Compound & Theory & Remark & Shortest bond from adsorbate Al to surface Ir [Å] & Shortest bond from adsorbate Al to surface Al [Å] & Shortest bond from adsorbate H to surface Ir [Å] & Al-F bond length within the adsorbate [Å] \\
\hline
AlH2F adsorbed on Al/Ir-terminated IrAl(110) & rev-vdW-DF2 & a bond is so stretched that an adsorbate may be little more than its pieces & 2.42 & 2.80 & 1.65 & 1.65 \\